First-principles data

At the DFT-PBEsol level, Zn substituting for In (site 1 of 5) in Ba2AgIn7 in C222 (1 in 21) shows a substitution energy of 0.2 eV.

At the r2SCAN+SOC level, Ta-site vanadium in θ-tantalum nitride in #187 (1 out of 18) (remark: doubtful: it includes the strain energy of another functional's geometry) shows a substitution energy of 0.2 eV.

According to hybrid DFT (HSE06), P-site Si (Si_{P}) (site 1 of 3) in In3P2As in #1 (1 out of 12) (remark: doubtful) has a substitution energy of 2.1 eV.

According to DFT-PBEsol, Zr-site Ta (Ta_{Zr}) in Zr3Mo3N4 in #155 (1 out of 12) has a substitution energy of 1.0 eV.